DFT results

vdW-DF2 gives Ta2LaSi2C (No. 123) a formation enthalpy of -0.49 eV atom⁻¹.

DFT-HSE06 predicts that HfZrMoTiO8 (P222) (+1.6% uniaxial strain along [010], other dimensions held) has a calculated electronic band gap of 1.96 eV.

DFT-r2SCAN gives the Sc-Hf-Ga compound ScHfGa4 (No. 216) a N(E) within ~0.2 eV of E_F of 0.337 states/eV per atom.

PBEsol+DMFT gives the Fe-Cu compound Fe3Cu5 (No. 10) (pressure: 8 GPa) a maximum dynamically screened moment of a d shell in the paramagnetic state of 2.151 Bohr magnetons and a max. instantaneous d moment of 2.485 Bohr magnetons.

DFT-r2SCAN gives C10H6Br2CuI4N2 (No. 2) (remark: doubtful: it includes the strain energy of another functional's geometry) a formation enthalpy of -0.04 eV atom⁻¹.

DFT-HSE06 predicts that the manganese sulfide MnS2 (No. 186) ((0001) biaxial strain, ε = -1.2%) has a net magnetization of 1.00 μB/atom.

DFT (LDA) gives Ni3Ag (Pmm2) a formation enthalpy of 0.25 eV atom⁻¹.

DFT-r2SCAN gives P3Cl14Br (No. 87) (uniaxial [110] strain of -3%, laterally clamped) an effective mass of electrons of 0.88 m_e.

DFT-r2SCAN predicts that Sc4AsTe2Se (No. 139) has a N(E) within ~0.2 eV of E_F of 0.469 states/eV per atom.

DFT-PBEsol predicts that Ni5Cu4Ge2Sb (P3m1) (remark: doubtful: the cells may differ in a second way, such as a distortion that only some of them made, so their differences needn't come from the stated change) has a formation enthalpy of -0.10 eV atom⁻¹.

HSE06+D3(BJ) gives PtNO2F6 (Cmmm) (+1.6% uniaxial strain along [010], other dimensions held) a maximum site-projected spin moment of 0.573 Bohr magnetons.

RPA@r²SCAN predicts that the Nb-Fe-Mo compound Nb2Fe3Mo (No. 166) has a formation enthalpy of -0.02 eV atom⁻¹.

r²SCAN+D3(BJ)-ATM predicts that ordered Hf0.75Zr0.25O2 (No. 38) ((001) biaxial strain, ε = +1%) has a calculated direct band gap of 4.895 eV.

revTPSS predicts that Rh4Ti4AsP3 (No. 215) has a volume per atom of 15.8 Å3/atom.

In experiments on unstrained CuCN (phase not stated), the refractive index is 1.73 (at 589 nm, least principal value). rev-vdW-DF2 predicts that CuCN (No. 183) (using the AuCN cell parameters) has an absorption edge at α = 10 μm⁻¹ of 2.194 eV, an optical reflectivity at a wavelength of 589 nm of 21.74 %, a refractive index n (λ = 589 nm) of 2.673, a k (589 nm) of 0.414, a refractive index n (λ = 193 nm) of 1.840 and a k (193 nm) of 1.301.

DFT-PBEsol gives ZnHg4SeTe4 (No. 160) (uniaxial strain ε = -1% along [0001]) a volume per atom of 32.0 Å3/atom.